compound, space group, theory, maximum local moment m_max [μB], μ0M [T], magnitude of the spin polarization at the Fermi level [%], energy change from FM to the most stable non-FM ordering [meV per magnetic atom]
TiAu4, "I4/m, tetragonal", r2SCAN meta-GGA, 0.57, 0.00, 0.00, -13